## La$_4$PdAg$_3$ (Pmm2, #25), (001) plane strained biaxially by +0.75%
r2SCAN meta-GGA results
calculated band gap: 0.0 eV

## PdPt$_3$Si$_4$ (Cc, #9)
HSE06 hybrid DFT results
DOS within ~0.4 eV of E$_F$: 0.202 states/eV per atom